First-principles data

According to ωB97X-D3(BJ), gaseous MoCl3(PMe3) (name: trichloro(trimethylphosphine)molybdenum) (remark: a ground state's spin is unsure) has a shortest Mo-Cl distance (center to ligand) of 2.312 Å, a longest Mo-Cl distance (center to ligand) of 2.326 Å, a Mo-P distance of 2.387 Å, a smallest Cl-Mo-Cl angle of 95 degrees, a largest Cl-Mo-Cl angle of 132 degrees and a Cl-Mo-P angle of 93 degrees.